Within r2SCAN+rVV10, a •O=Al2 center near the interface of a-Al2O3 with single-layer MoS2 (1.7 Å into the amorphous Al2O3 from interface 1, total charge 0, reaction: O-H + H′2 → O-H′ + HH′) (remark: one path at one site in one model; an end point may not be fully relaxed; not checked against measurements) is found to have an E_final − [E(isolated neutral passivated site) + E(H2, gas)] of -0.01 eV.